Relaxed structures from a DFT study of the reaction O-Zr(C5H5)(NMe2)2* + NH3 → O-Zr(NH2)(NMe2)2* + CpH (co-reactant's ligand exchange; following O-H* + ZrCp(NMe2)3 → O-Zr(C5H5)(NMe2)2* + HNMe2; the grafted Zr is bonded to one O of the surface) on α-cristobalite SiO2(101) with 4.9 single silanols per nm²

They can include metastable forms, forms that only their symmetry keeps from distorting, and reference structures, such as a clean host or a free molecule. Many lattices were held, and may come from another functional. Learned potentials proposed many of the starting structures, and made any amorphous part.

A slab (9 C, 32 H, 2 N, 64 O, 32 Si and 1 Zr atoms), relaxed in r2SCAN+rVV10 with the first 40 atoms held:
140
Lattice="12.8567 0 0 -2.0524 12.6918 0 0 0 25" pbc="T T F"
H 7.08 2.814 6
H 3.353 5.987 6
H -0.375 9.16 6
H 8.755 12.333 6
H 1.73 0.184 6.474
H 10.859 3.357 6.474
H 7.132 6.53 6.474
H 3.405 9.703 6.474
O 5.86 1.102 7.332
O 2.133 4.275 7.332
O 11.262 7.448 7.332
O 7.535 10.621 7.332
Si 6.589 2.542 7.355
Si 2.862 5.715 7.355
Si -0.866 8.888 7.355
Si 8.264 12.061 7.355
Si 2.254 0.294 7.843
O 9.266 0.518 7.774
Si 11.383 3.467 7.843
O 5.539 3.691 7.774
Si 7.656 6.64 7.843
O 1.812 6.864 7.774
Si 3.929 9.813 7.843
O 10.942 10.037 7.774
O 0 2.816 7.898
O 9.129 5.989 7.898
O 5.402 9.162 7.898
O 1.675 12.335 7.898
Si 5.232 0.017 8.345
O 2.383 1.84 8.29
Si 1.505 3.19 8.345
O 11.512 5.013 8.29
Si 10.634 6.363 8.345
O 7.785 8.186 8.29
Si 6.907 9.536 8.345
O 4.058 11.358 8.29
O 7.806 2.577 8.414
O 4.078 5.75 8.414
O 0.351 8.923 8.414
O 9.48 12.096 8.414
Si 9.11 1.722 8.849
Si 10.775 11.239 8.85
O 10.409 2.679 8.865
Si 5.376 4.891 8.86
O 6.681 5.845 8.866
Si 1.65 8.065 8.857
O 2.955 9.018 8.867
O -0.772 12.186 8.868
O 1.543 3.871 9.799
O 10.673 7.008 9.822
O 6.955 10.169 9.824
O 5.225 0.613 9.854
O 10.513 10.679 10.341
O 8.939 1.155 10.351
O 5.184 4.324 10.365
O 1.455 7.498 10.361
O 0.151 2.13 11.164
Si 0.884 3.578 11.233
O 9.18 5.353 11.208
O 5.466 8.51 11.217
Si 4.608 0.38 11.335
Si 9.991 6.756 11.254
Si 6.269 9.92 11.254
O 1.758 11.664 11.351
O -0.184 4.743 11.579
O 8.986 7.972 11.589
O 5.272 11.146 11.57
O 3.61 1.596 11.705
Si 9.427 1.386 11.878
Si 5.653 4.525 11.906
Si 1.913 7.687 11.904
Si 11.041 10.856 11.86
O -0.361 10.183 11.988
O 10.907 0.794 12.128
O 7.134 3.927 12.145
O 3.397 7.096 12.143
Si 12.466 1.138 12.334
O 9.529 2.954 12.254
O 2.049 3.63 12.342
O 5.772 6.097 12.281
O 2.001 9.233 12.345
O -1.661 12.416 12.27
O 5.799 0.391 12.437
Si 8.678 4.321 12.36
O 11.143 6.742 12.392
Si 4.944 7.478 12.362
O 7.412 9.923 12.402
Si 1.143 10.608 12.426
Si -0.398 5.86 12.732
Si 8.745 9.076 12.749
Si 5.097 12.248 12.748
O 8.385 0.598 12.822
Si 3.333 2.753 12.812
O 0.876 6.853 12.835
O 9.999 10.095 12.847
O 4.622 3.741 12.876
O -0.135 1.897 13.76
O 8.917 5.031 13.814
O 5.179 8.199 13.814
O 1.181 11.225 13.897
H 0.801 1.968 14.028
H 9.829 4.985 14.141
O -0.739 5.118 14.145
O 2.84 2.16 14.226
H -0.448 4.199 14.222
H 8.714 7.405 14.237
H 6.081 8.141 14.163
O 8.424 8.324 14.161
H 5.099 10.531 14.157
O 4.978 11.488 14.18
H 3.273 1.499 14.863
H -0.71 12.684 14.878
H 3.489 9.406 15.048
H 10.631 11.811 15.08
H 5.715 0.313 15.311
H 5.359 2.021 15.636
C -1.418 12.31 15.634
H 1.223 8.149 15.664
Zr 1.153 11.348 15.895
C 5.249 0.996 16.025
C 2.92 9.561 15.952
H 0.212 0.501 16.136
N 3.843 0.655 16.225
C 1.72 8.891 16.277
N -0.76 11.416 16.576
H 5.817 0.94 16.966
H 3.345 2.566 16.989
C 3.218 10.466 17.001
H 4.071 11.13 17.038
H 10.364 10.309 17.052
C 3.265 1.504 17.262
H 2.208 1.268 17.409
C 1.278 9.375 17.529
C -1.707 10.907 17.538
H 0.39 9.047 18.048
C 2.2 10.347 17.98
H 10.648 11.735 18.062
H 3.781 1.373 18.225
H -1.215 10.289 18.288
H 2.133 10.912 18.901

A slab (4 C, 29 H, 3 N, 64 O, 32 Si and 1 Zr atoms), relaxed in r2SCAN+rVV10 with the first 40 atoms held:
133
Lattice="12.8567 0 0 -2.0524 12.6918 0 0 0 25" pbc="T T F"
H 7.08 2.814 6
H 3.353 5.987 6
H -0.375 9.16 6
H 8.755 12.333 6
H 1.73 0.184 6.474
H 10.859 3.357 6.474
H 7.132 6.53 6.474
H 3.405 9.703 6.474
O 5.86 1.102 7.332
O 2.133 4.275 7.332
O 11.262 7.448 7.332
O 7.535 10.621 7.332
Si 6.589 2.542 7.355
Si 2.862 5.715 7.355
Si -0.866 8.888 7.355
Si 8.264 12.061 7.355
Si 2.254 0.294 7.843
O 9.266 0.518 7.774
Si 11.383 3.467 7.843
O 5.539 3.691 7.774
Si 7.656 6.64 7.843
O 1.812 6.864 7.774
Si 3.929 9.813 7.843
O 10.942 10.037 7.774
O 0 2.816 7.898
O 9.129 5.989 7.898
O 5.402 9.162 7.898
O 1.675 12.335 7.898
Si 5.232 0.017 8.345
O 2.383 1.84 8.29
Si 1.505 3.19 8.345
O 11.512 5.013 8.29
Si 10.634 6.363 8.345
O 7.785 8.186 8.29
Si 6.907 9.536 8.345
O 4.058 11.358 8.29
O 7.806 2.577 8.414
O 4.078 5.75 8.414
O 0.351 8.923 8.414
O 9.48 12.096 8.414
Si 9.108 1.72 8.854
O 10.408 2.678 8.866
Si 5.378 4.891 8.853
O 6.679 5.85 8.865
Si 1.651 8.063 8.852
O 2.953 9.021 8.866
Si 10.78 11.238 8.852
O -0.775 12.193 8.866
O 5.23 0.69 9.81
O 1.526 3.835 9.822
O 10.66 7.009 9.822
O 6.903 10.175 9.831
O 5.196 4.309 10.349
O 1.467 7.458 10.338
O 10.57 10.656 10.345
O 8.944 1.148 10.36
Si 4.541 0.457 11.249
O 9.178 5.362 11.227
O 1.725 11.721 11.205
O 0.078 2.177 11.252
Si 0.859 3.598 11.267
Si 9.978 6.771 11.257
O 5.455 8.542 11.292
Si 6.254 9.948 11.287
O 3.54 1.664 11.614
O -0.167 4.809 11.584
O 8.965 7.986 11.582
O 5.247 11.164 11.644
Si 9.424 1.384 11.891
Si 5.663 4.532 11.885
Si 1.933 7.7 11.871
Si 11.075 10.86 11.872
O 7.136 3.921 12.147
O -0.312 10.237 12.081
O 10.885 0.773 12.186
O 5.79 6.103 12.235
O 3.398 7.082 12.153
O 2.064 9.274 12.186
O -1.66 12.426 12.244
O 5.738 0.489 12.344
O 9.527 2.952 12.255
Si 1.233 10.654 12.335
Si 12.447 1.127 12.396
O 2.008 3.638 12.399
Si 8.678 4.321 12.372
O 11.128 6.781 12.395
Si 4.941 7.466 12.4
O 7.432 9.977 12.398
Si -0.395 5.927 12.735
Si 8.748 9.098 12.742
Si 5.006 12.345 12.715
O 8.351 0.611 12.837
Si 3.327 2.774 12.794
O 4.613 3.765 12.841
O 0.866 6.937 12.824
O 10.027 10.085 12.839
O 8.912 5.01 13.834
O 1.519 11.304 13.769
O -0.132 1.78 13.862
O 5.161 8.092 13.89
H 0.795 1.765 14.157
O 2.989 2.104 14.213
H 9.824 4.969 14.162
O -0.739 5.203 14.155
H 6.084 8.134 14.183
O 8.399 8.362 14.154
O 4.585 11.745 14.188
H -0.31 4.359 14.338
H 8.74 7.468 14.281
H 6.463 1.459 14.789
H 3.689 1.621 14.793
H 5.187 11.267 14.775
H -0.706 11.219 15.254
H 5.684 2.859 15.523
Zr 2.452 11.605 15.492
C 5.94 1.8 15.681
H 4.208 9.487 15.664
N 4.73 1.014 15.933
N 3.806 10.21 16.26
C -0.566 11.147 16.335
H 6.643 1.755 16.526
H -0.961 10.176 16.669
N 0.835 11.292 16.67
H -1.174 11.931 16.812
H 3.846 2.675 16.906
C 4.032 1.604 17.079
H 3.069 1.116 17.234
H 3.75 9.817 17.194
H 4.621 1.523 18.005
C 1.087 11.174 18.091
H 2.146 11.356 18.321
H 0.835 10.171 18.468
H 0.505 11.907 18.67

A slab (4 C, 29 H, 3 N, 64 O, 32 Si and 1 Zr atoms), relaxed in r2SCAN+rVV10 with the first 40 atoms held:
133
Lattice="12.8567 0 0 -2.0524 12.6918 0 0 0 25" pbc="T T F"
H 7.08 2.814 6
H 3.353 5.987 6
H -0.375 9.16 6
H 8.755 12.333 6
H 1.73 0.184 6.474
H 10.859 3.357 6.474
H 7.132 6.53 6.474
H 3.405 9.703 6.474
O 5.86 1.102 7.332
O 2.133 4.275 7.332
O 11.262 7.448 7.332
O 7.535 10.621 7.332
Si 6.589 2.542 7.355
Si 2.862 5.715 7.355
Si -0.866 8.888 7.355
Si 8.264 12.061 7.355
Si 2.254 0.294 7.843
O 9.266 0.518 7.774
Si 11.383 3.467 7.843
O 5.539 3.691 7.774
Si 7.656 6.64 7.843
O 1.812 6.864 7.774
Si 3.929 9.813 7.843
O 10.942 10.037 7.774
O 0 2.816 7.898
O 9.129 5.989 7.898
O 5.402 9.162 7.898
O 1.675 12.335 7.898
Si 5.232 0.017 8.345
O 2.383 1.84 8.29
Si 1.505 3.19 8.345
O 11.512 5.013 8.29
Si 10.634 6.363 8.345
O 7.785 8.186 8.29
Si 6.907 9.536 8.345
O 4.058 11.358 8.29
O 7.806 2.577 8.414
O 4.078 5.75 8.414
O 0.351 8.923 8.414
O 9.48 12.096 8.414
Si 1.647 8.062 8.848
Si 10.779 11.239 8.848
Si 9.107 1.72 8.853
O 10.409 2.675 8.866
Si 5.378 4.895 8.859
O 6.683 5.846 8.864
O 2.953 9.017 8.868
O -0.774 12.193 8.865
O 5.258 0.673 9.82
O 1.545 3.823 9.828
O 10.645 7.001 9.827
O 6.943 10.153 9.836
O 1.413 7.455 10.325
O 10.568 10.658 10.337
O 8.931 1.139 10.355
O 5.182 4.361 10.372
O 0.081 2.152 11.222
O 1.768 11.664 11.177
Si 4.581 0.399 11.257
Si 0.879 3.562 11.269
O 9.221 5.326 11.26
Si 9.997 6.749 11.28
O 5.514 8.457 11.252
Si 6.303 9.868 11.286
O 3.575 1.595 11.639
O -0.137 4.771 11.607
O 8.979 7.95 11.641
O 5.268 11.074 11.619
Si 1.924 7.658 11.844
Si 9.419 1.349 11.886
Si 5.656 4.545 11.914
Si 11.092 10.861 11.854
O 3.391 7.018 12.034
O -0.299 10.215 12.033
O 10.89 0.741 12.146
O 7.13 3.922 12.121
O 2.079 9.225 12.194
O -1.627 12.425 12.233
O 9.502 2.908 12.282
Si 1.245 10.609 12.302
O 5.764 0.398 12.373
Si 12.446 1.107 12.367
O 2.021 3.555 12.414
Si 8.673 4.293 12.389
O 5.758 6.094 12.372
O 11.173 6.76 12.39
Si 4.901 7.469 12.395
O 7.452 9.906 12.422
Si 5.043 12.248 12.695
O 8.365 0.538 12.824
Si 3.356 2.718 12.798
O 4.624 3.722 12.848
Si -0.371 5.893 12.752
O 0.897 6.898 12.839
Si 8.805 9.083 12.795
O 10.051 10.11 12.832
O 1.519 11.265 13.737
O -0.165 1.781 13.832
O 5.073 8.239 13.804
O 8.842 4.958 13.864
H 0.745 1.729 14.165
O 3.038 2.047 14.232
H 9.748 5.072 14.184
O -0.703 5.173 14.175
H 5.08 10.636 14.243
O 4.708 11.528 14.156
H -0.379 4.272 14.295
O 8.708 8.43 14.271
H 8.214 7.607 14.356
H 4.389 8.542 14.452
H 3.7 1.477 14.707
H 6.671 1.151 14.941
H -0.547 10.554 15.246
H 5.716 2.559 15.414
Zr 2.571 11.357 15.406
C 6.029 1.55 15.725
N 3.78 9.646 15.901
N 4.869 0.696 15.974
H 4.742 9.695 16.229
C -0.346 10.46 16.315
H 3.328 8.95 16.488
H 6.645 1.665 16.629
H -0.555 9.423 16.615
N 1.026 10.829 16.603
H 3.82 2.313 16.86
H -1.053 11.108 16.855
C 4.096 1.271 17.078
H 3.176 0.707 17.241
H 4.674 1.278 18.015
C 1.349 10.705 18.011
H 2.387 11.008 18.206
H 1.237 9.668 18.365
H 0.703 11.342 18.633

A slab (4 C, 29 H, 3 N, 64 O, 32 Si and 1 Zr atoms), relaxed in r2SCAN+rVV10 with the first 40 atoms held:
133
Lattice="12.8567 0 0 -2.0524 12.6918 0 0 0 25" pbc="T T F"
H 7.08 2.814 6
H 3.353 5.987 6
H -0.375 9.16 6
H 8.755 12.333 6
H 1.73 0.184 6.474
H 10.859 3.357 6.474
H 7.132 6.53 6.474
H 3.405 9.703 6.474
O 5.86 1.102 7.332
O 2.133 4.275 7.332
O 11.262 7.448 7.332
O 7.535 10.621 7.332
Si 6.589 2.542 7.355
Si 2.862 5.715 7.355
Si -0.866 8.888 7.355
Si 8.264 12.061 7.355
Si 2.254 0.294 7.843
O 9.266 0.518 7.774
Si 11.383 3.467 7.843
O 5.539 3.691 7.774
Si 7.656 6.64 7.843
O 1.812 6.864 7.774
Si 3.929 9.813 7.843
O 10.942 10.037 7.774
O 0 2.816 7.898
O 9.129 5.989 7.898
O 5.402 9.162 7.898
O 1.675 12.335 7.898
Si 5.232 0.017 8.345
O 2.383 1.84 8.29
Si 1.505 3.19 8.345
O 11.512 5.013 8.29
Si 10.634 6.363 8.345
O 7.785 8.186 8.29
Si 6.907 9.536 8.345
O 4.058 11.358 8.29
O 7.806 2.577 8.414
O 4.078 5.75 8.414
O 0.351 8.923 8.414
O 9.48 12.096 8.414
Si 9.108 1.721 8.853
O 10.408 2.678 8.866
Si 5.378 4.891 8.854
O 6.679 5.85 8.865
Si 1.651 8.063 8.851
O 2.953 9.02 8.866
Si 10.781 11.238 8.854
O -0.775 12.195 8.866
O 5.224 0.694 9.808
O 1.528 3.84 9.818
O 10.66 7.008 9.822
O 6.901 10.171 9.833
O 1.461 7.452 10.334
O 8.944 1.147 10.358
O 5.195 4.309 10.351
O 10.582 10.662 10.351
O 0.083 2.173 11.238
O 9.172 5.363 11.227
O 1.737 11.712 11.204
Si 4.544 0.451 11.25
Si 0.858 3.598 11.259
Si 9.976 6.77 11.257
O 5.461 8.533 11.3
Si 6.257 9.941 11.292
O 3.535 1.648 11.632
O -0.175 4.802 11.579
O 8.968 7.988 11.583
O 5.248 11.153 11.656
Si 9.426 1.384 11.888
Si 5.66 4.526 11.888
Si 1.929 7.689 11.867
Si 11.087 10.866 11.879
O 3.394 7.066 12.141
O -0.3 10.247 12.097
O 10.889 0.776 12.179
O 7.133 3.915 12.15
O 5.787 6.095 12.248
O 2.066 9.26 12.184
O 5.751 0.494 12.335
O 9.527 2.953 12.252
Si 1.251 10.65 12.345
O -1.656 12.432 12.255
Si 12.45 1.132 12.389
O 2.007 3.639 12.391
Si 8.675 4.319 12.371
O 11.126 6.776 12.397
Si 4.934 7.458 12.403
O 7.436 9.975 12.402
Si -0.398 5.918 12.733
Si 8.756 9.1 12.744
Si 5.012 12.344 12.718
O 8.359 0.608 12.836
Si 3.318 2.771 12.797
O 4.611 3.754 12.843
O 0.865 6.925 12.822
O 10.034 10.087 12.839
O -0.135 1.807 13.849
O 8.911 5.007 13.834
O 1.574 11.294 13.769
O 5.131 8.082 13.896
H 0.794 1.817 14.138
O 2.955 2.121 14.221
H 9.823 4.968 14.159
O -0.739 5.188 14.151
H 6.05 8.139 14.196
O 8.412 8.365 14.158
O 4.589 11.764 14.197
H -0.336 4.326 14.311
H 8.752 7.47 14.282
H 6.232 1.59 14.561
H 3.634 1.642 14.83
H 5.156 11.218 14.757
H -0.227 12.457 15.275
C 5.86 1.862 15.548
H 5.575 2.924 15.502
Zr 2.469 11.636 15.519
N 4.705 1.043 15.935
H 4.066 9.421 15.988
H -1.144 11.118 15.979
C -0.396 11.894 16.2
H 6.687 1.774 16.268
N 3.796 10.308 16.407
N 0.844 11.313 16.693
H -0.839 12.586 16.933
H 3.839 2.651 17.012
C 4.137 1.602 17.166
H 4.065 10.282 17.384
H 3.26 1.035 17.479
H -0.116 9.782 17.781
C 0.64 10.571 17.916
H 4.866 1.59 17.989
H 1.571 10.096 18.232
H 0.286 11.222 18.73

A slab (4 C, 29 H, 3 N, 64 O, 32 Si and 1 Zr atoms), relaxed in r2SCAN+rVV10 with the first 40 atoms held:
133
Lattice="12.8567 0 0 -2.0524 12.6918 0 0 0 25" pbc="T T F"
H 7.08 2.814 6
H 3.353 5.987 6
H -0.375 9.16 6
H 8.755 12.333 6
H 1.73 0.184 6.474
H 10.859 3.357 6.474
H 7.132 6.53 6.474
H 3.405 9.703 6.474
O 5.86 1.102 7.332
O 2.133 4.275 7.332
O 11.262 7.448 7.332
O 7.535 10.621 7.332
Si 6.589 2.542 7.355
Si 2.862 5.715 7.355
Si -0.866 8.888 7.355
Si 8.264 12.061 7.355
Si 2.254 0.294 7.843
O 9.266 0.518 7.774
Si 11.383 3.467 7.843
O 5.539 3.691 7.774
Si 7.656 6.64 7.843
O 1.812 6.864 7.774
Si 3.929 9.813 7.843
O 10.942 10.037 7.774
O 0 2.816 7.898
O 9.129 5.989 7.898
O 5.402 9.162 7.898
O 1.675 12.335 7.898
Si 5.232 0.017 8.345
O 2.383 1.84 8.29
Si 1.505 3.19 8.345
O 11.512 5.013 8.29
Si 10.634 6.363 8.345
O 7.785 8.186 8.29
Si 6.907 9.536 8.345
O 4.058 11.358 8.29
O 7.806 2.577 8.414
O 4.078 5.75 8.414
O 0.351 8.923 8.414
O 9.48 12.096 8.414
Si 9.108 1.72 8.853
O 10.408 2.678 8.866
Si 5.379 4.892 8.853
O 6.679 5.851 8.865
Si 1.652 8.064 8.852
O 2.953 9.022 8.866
Si 10.78 11.238 8.852
O -0.775 12.194 8.867
O 5.227 0.685 9.812
O 1.527 3.836 9.822
O 10.658 7.012 9.821
O 6.905 10.18 9.829
O 5.201 4.307 10.349
O 1.469 7.464 10.341
O 10.574 10.653 10.344
O 8.945 1.143 10.357
O 9.169 5.38 11.237
O 1.714 11.74 11.238
Si 4.539 0.47 11.254
O 0.066 2.197 11.26
Si 0.857 3.613 11.269
Si 9.974 6.786 11.258
O 5.445 8.559 11.291
Si 6.248 9.962 11.283
O 3.545 1.687 11.607
O -0.161 4.832 11.58
O 8.966 8.007 11.581
O 5.244 11.183 11.63
Si 9.425 1.39 11.887
Si 5.665 4.543 11.884
Si 1.934 7.715 11.874
Si 11.075 10.87 11.871
O -0.316 10.243 12.097
O 10.884 0.778 12.189
O 9.528 2.96 12.235
O 7.135 3.931 12.159
O 5.791 6.117 12.219
O 3.396 7.093 12.16
O 2.065 9.288 12.186
O -1.656 12.439 12.225
O 5.738 0.507 12.347
Si 12.446 1.134 12.395
O 2.003 3.648 12.405
Si 8.68 4.327 12.375
O 11.125 6.798 12.396
Si 4.941 7.477 12.397
O 7.423 9.992 12.398
Si 1.227 10.662 12.36
Si -0.395 5.948 12.734
Si 8.742 9.119 12.74
Si 5.007 12.359 12.71
O 8.352 0.623 12.837
Si 3.329 2.791 12.792
O 4.609 3.787 12.843
O 0.864 6.958 12.829
O 10.02 10.107 12.84
O 8.927 4.996 13.843
O 1.506 11.287 13.806
O -0.131 1.77 13.868
O 5.171 8.093 13.89
H 0.797 1.761 14.157
O 3 2.111 14.209
H 9.843 4.964 14.157
O -0.743 5.222 14.153
H 6.095 8.136 14.177
O 8.386 8.387 14.153
O 4.59 11.747 14.178
H 8.775 7.519 14.314
H -0.287 4.396 14.354
H 6.535 1.426 14.81
H 3.705 1.63 14.776
H 5.193 11.264 14.761
H 5.713 2.857 15.431
H -0.695 11.127 15.45
Zr 2.478 11.612 15.508
H 4.247 9.499 15.626
C 5.977 1.813 15.66
N 4.773 1.024 15.925
N 3.844 10.207 16.239
H 6.652 1.831 16.53
C -0.484 11.074 16.52
N 0.925 11.292 16.767
H 3.874 2.698 16.863
H -0.809 10.088 16.885
H -1.101 11.831 17.029
C 4.075 1.635 17.062
H 3.12 1.139 17.239
H 3.778 9.787 17.16
H 4.674 1.585 17.985
C 1.27 11.211 18.172
H 2.332 11.451 18.331
H 1.095 10.204 18.58
H 0.69 11.925 18.776

A slab (4 C, 29 H, 3 N, 64 O, 32 Si and 1 Zr atoms), relaxed in r2SCAN+rVV10 with the first 40 atoms held:
133
Lattice="12.8567 0 0 -2.0524 12.6918 0 0 0 25" pbc="T T F"
H 7.08 2.814 6
H 3.353 5.987 6
H -0.375 9.16 6
H 8.755 12.333 6
H 1.73 0.184 6.474
H 10.859 3.357 6.474
H 7.132 6.53 6.474
H 3.405 9.703 6.474
O 5.86 1.102 7.332
O 2.133 4.275 7.332
O 11.262 7.448 7.332
O 7.535 10.621 7.332
Si 6.589 2.542 7.355
Si 2.862 5.715 7.355
Si -0.866 8.888 7.355
Si 8.264 12.061 7.355
Si 2.254 0.294 7.843
O 9.266 0.518 7.774
Si 11.383 3.467 7.843
O 5.539 3.691 7.774
Si 7.656 6.64 7.843
O 1.812 6.864 7.774
Si 3.929 9.813 7.843
O 10.942 10.037 7.774
O 0 2.816 7.898
O 9.129 5.989 7.898
O 5.402 9.162 7.898
O 1.675 12.335 7.898
Si 5.232 0.017 8.345
O 2.383 1.84 8.29
Si 1.505 3.19 8.345
O 11.512 5.013 8.29
Si 10.634 6.363 8.345
O 7.785 8.186 8.29
Si 6.907 9.536 8.345
O 4.058 11.358 8.29
O 7.806 2.577 8.414
O 4.078 5.75 8.414
O 0.351 8.923 8.414
O 9.48 12.096 8.414
Si 9.109 1.721 8.853
O 10.408 2.678 8.866
Si 5.378 4.892 8.853
O 6.679 5.85 8.865
Si 1.652 8.063 8.852
O 2.954 9.021 8.866
Si 10.78 11.238 8.852
O -0.775 12.193 8.867
O 5.229 0.688 9.811
O 1.526 3.835 9.821
O 10.662 7.011 9.821
O 6.902 10.175 9.832
O 5.196 4.308 10.348
O 1.467 7.46 10.339
O 10.572 10.655 10.345
O 8.947 1.149 10.36
Si 4.535 0.459 11.249
O 9.17 5.37 11.224
O 1.715 11.726 11.208
O 0.071 2.184 11.254
Si 0.857 3.604 11.266
Si 9.974 6.776 11.254
O 5.446 8.548 11.293
Si 6.25 9.95 11.288
O 3.537 1.67 11.613
O -0.168 4.817 11.58
O 8.964 7.994 11.577
O 5.247 11.17 11.643
Si 9.423 1.392 11.892
Si 5.659 4.535 11.884
Si 1.928 7.705 11.873
Si 11.071 10.865 11.873
O -0.318 10.242 12.093
O 10.881 0.781 12.196
O 7.132 3.926 12.153
O 5.785 6.108 12.23
O 3.392 7.086 12.159
O 2.059 9.279 12.185
O -1.665 12.431 12.24
O 5.73 0.486 12.348
O 9.525 2.961 12.252
Si 1.229 10.66 12.341
Si 12.445 1.132 12.398
O 2.004 3.642 12.4
Si 8.675 4.329 12.371
O 11.122 6.784 12.395
Si 4.936 7.47 12.401
O 7.426 9.978 12.401
Si -0.399 5.932 12.733
Si 8.745 9.101 12.74
Si 5.005 12.351 12.714
O 8.346 0.622 12.835
Si 3.323 2.778 12.796
O 4.608 3.771 12.84
O 0.859 6.944 12.825
O 10.02 10.092 12.839
O 8.914 5.02 13.831
O 1.523 11.309 13.773
O -0.126 1.782 13.864
O 5.161 8.09 13.893
H 0.803 1.77 14.153
O 2.992 2.108 14.214
H 9.827 4.979 14.155
O -0.744 5.203 14.151
H 6.084 8.129 14.183
O 8.4 8.359 14.151
O 4.595 11.753 14.192
H -0.312 4.361 14.333
H 8.738 7.463 14.27
H 6.447 1.53 14.674
H 3.713 1.651 14.807
H 5.212 11.287 14.769
H -0.704 11.203 15.286
H 5.736 2.92 15.487
Zr 2.458 11.661 15.486
C 5.981 1.853 15.603
H 4.209 9.543 15.697
N 4.771 1.08 15.899
N 3.777 10.254 16.285
H 6.727 1.773 16.408
C -0.545 11.136 16.364
H -0.876 10.142 16.7
N 0.85 11.364 16.677
H 3.934 2.747 16.904
H -1.191 11.88 16.854
C 4.129 1.678 17.074
H 3.666 9.84 17.204
H 3.175 1.19 17.278
H 4.762 1.603 17.971
C 1.132 11.269 18.095
H 2.185 11.504 18.305
H 0.935 10.257 18.483
H 0.527 11.977 18.681
